DFT results

r2SCAN run on Al2B5N6P [R3m, No. 160], +3% biaxial strain in the (0001) plane, other dimensions held finished: calculated minimum direct energy gap = 1.446 eV
HSE06 run on NaBeP [P-6m2] finished: calculated minimum direct energy gap = 2.412 eV
M05-2X run on B2BaHfO6 [R-3, No. 148], -1% uniaxial strain along [11-20] finished: calculated minimum direct energy gap = 9.843 eV
HSE06 run on 4H-zinc monosulfide, +1% uniaxial strain along [0001] finished: calculated minimum direct energy gap = 3.235 eV, E(ε) − E(0) = 1.193 meV per atom, axial stress under uniaxial loading (tensile positive) = 1.171 GPa; vs measured: unstrained ZnS (4H, P63mc): band gap 3.85 eV